Computed values

formula  symmetry  functional  average Bader volume of Ti [Å3]  average Bader volume of Nb [Å3]  average Bader volume of Co [Å3]
Ti6NbCo5  Immm  DFT-r2SCAN  10.3  18.9  17.2